RPBE gives Ni$_{2}$ScAl (Fm-3m, #225) (remark: not checked against measurements) a squared free-carrier (Drude) plasma energy of 27.1 eV². r²SCAN predicts that PdAl$_{2}$ (Fm-3m, #225) (remark: not checked against measurements) has a squared free-carrier (Drude) plasma energy of 72.9 eV². PBEsol gives NbRh3 (P63/mmc) (remark: not checked against measurements) a (ħω_p,a)² of 27.4 eV² and a squared Drude plasma frequency (ħω_p)² along c of 31.7 eV². PBEsol predicts that Li$_{2}$PtIn (F-43m, #216) (remark: not checked against measurements) has a squared free-carrier (Drude) plasma energy of 50.4 eV². r2SCAN+SOC predicts that Heusler LiAg$_{2}$In (Fm-3m, #225) (remark: not checked against measurements) has a squared free-carrier (Drude) plasma energy of 68.7 eV². r2SCAN+SOC gives CuAu-type MgIn (remark: not checked against measurements) a (ħω_p,a)² of 94.5 eV² and a squared Drude plasma frequency (ħω_p)² along c of 81.8 eV². PBEsol predicts that rock-salt TaC (remark: not checked against measurements) has a squared free-carrier (Drude) plasma energy of 68.8 eV². RPBE gives Pt$_{2}$CdZn (P4/mmm, #123) (remark: not checked against measurements) a (ħω_p,a)² of 40.0 eV² and a squared Drude plasma frequency (ħω_p)² along c of 56.8 eV². r²SCAN gives L21 Cu$_{2}$HfAl (remark: not checked against measurements) a squared free-carrier (Drude) plasma energy of 34.0 eV². RPBE gives Pt2Al3 (P-3m1) (remark: not checked against measurements) a (ħω_p,a)² of 33.9 eV² and a squared Drude plasma frequency (ħω_p)² along c of 17.8 eV². r²SCAN gives MgAu$_{2}$Ga (P6$_{3}$/mmc, #194) (remark: not checked against measurements) a (ħω_p,a)² of 54.5 eV² and a squared Drude plasma frequency (ħω_p)² along c of 18.6 eV². PBEsol gives D022 Al3V (I4/mmm) (D022 structure) (remark: not checked against measurements) a (ħω_p,a)² of 1.49 eV² and a squared Drude plasma frequency (ħω_p)² along c of 2.09 eV². r2SCAN+SOC predicts that NbPd$_{2}$ (Immm, #71) (remark: not checked against measurements) has a (ħω_p,a)² of 49.8 eV², a ħ²ω_p² (Drude, E ∥ b) of 37.2 eV² and a squared Drude plasma frequency (ħω_p)² along c of 19.6 eV². PBEsol gives LaPd$_{2}$Si$_{2}$ (I4/mmm, #139) (remark: not checked against measurements) a (ħω_p,a)² of 19.5 eV² and a squared Drude plasma frequency (ħω_p)² along c of 38.2 eV². r²SCAN gives Ru$_{2}$Si (Pnma, #62) (remark: not checked against measurements) a (ħω_p,a)² of 8.58 eV², a ħ²ω_p² (Drude, E ∥ b) of 19.8 eV² and a squared Drude plasma frequency (ħω_p)² along c of 11.3 eV². r2SCAN+SOC predicts that Mo2CoB2 (Immm) (remark: not checked against measurements) has a (ħω_p,a)² of 16.7 eV², a ħ²ω_p² (Drude, E ∥ b) of 22.4 eV² and a squared Drude plasma frequency (ħω_p)² along c of 13.4 eV². RPBE gives CaCu5-type YCu5 (P6/mmm) (remark: not checked against measurements) a (ħω_p,a)² of 21.6 eV² and a squared Drude plasma frequency (ħω_p)² along c of 55.2 eV². r2SCAN+SOC predicts that PdBi (P6$_{3}$/mmc, #194) (remark: not checked against measurements) has a (ħω_p,a)² of 37.8 eV² and a squared Drude plasma frequency (ħω_p)² along c of 31.4 eV². r2SCAN+SOC gives Ca$_{2}$Pd$_{3}$Ge (R-3m, #166) (remark: not checked against measurements) a (ħω_p,a)² of 11.8 eV² and a squared Drude plasma frequency (ħω_p)² along c of 27.3 eV². RPBE predicts that delta-Ni$_{2}$Si (remark: not checked against measurements) has a (ħω_p,a)² of 17.7 eV², a ħ²ω_p² (Drude, E ∥ b) of 17.9 eV² and a squared Drude plasma frequency (ħω_p)² along c of 15.7 eV². r2SCAN+SOC gives CaPd2P2 (I4/mmm) (remark: not checked against measurements) a (ħω_p,a)² of 19.6 eV² and a squared Drude plasma frequency (ħω_p)² along c of 37.5 eV². r2SCAN+SOC predicts that PtCd (P4/mmm, #123) (remark: not checked against measurements) has a (ħω_p,a)² of 41.3 eV² and a squared Drude plasma frequency (ħω_p)² along c of 60.6 eV². PBEsol predicts that LiRuGa$_{2}$ (Fm-3m, #225) (remark: not checked against measurements) has a squared free-carrier (Drude) plasma energy of 44.1 eV². PBEsol gives Pd$_{2}$In$_{3}$ (P-3m1, #164) (remark: not checked against measurements) a (ħω_p,a)² of 36.9 eV² and a squared Drude plasma frequency (ħω_p)² along c of 22.7 eV². r²SCAN predicts that Pd$_{2}$Si (P-62m, #189) (remark: not checked against measurements) has a (ħω_p,a)² of 17.7 eV² and a squared Drude plasma frequency (ħω_p)² along c of 25.7 eV². r2SCAN+SOC gives body-centered cubic Mo (remark: not checked against measurements) a squared free-carrier (Drude) plasma energy of 73.5 eV². r2SCAN+SOC gives L12 Zr$_{3}$Al (remark: not checked against measurements) a squared free-carrier (Drude) plasma energy of 14.0 eV². RPBE predicts that Li2PdAl (F-43m) (remark: not checked against measurements) has a squared free-carrier (Drude) plasma energy of 52.0 eV². r2SCAN+SOC gives Al$_{8}$Mo$_{3}$ (C2/m, #12) (remark: not checked against measurements; it has a gap in HSE06, so may be no metal) a xx component of the squared Drude plasma energy, along a of 0.224 eV², a square of the intraband plasma energy, yy component along the b axis of 0.117 eV² and a zz component of the squared Drude plasma energy of 0.233 eV². RPBE gives L12 TaIr3 (Pm-3m) (remark: not checked against measurements) a squared free-carrier (Drude) plasma energy of 26.6 eV². r2SCAN+SOC gives half-Heusler MgNiSb (F-43m) (remark: not checked against measurements) a squared free-carrier (Drude) plasma energy of 33.2 eV². PBEsol gives PtAg$_{3}$ (Pm-3m, #221) (remark: not checked against measurements) a squared free-carrier (Drude) plasma energy of 50.7 eV².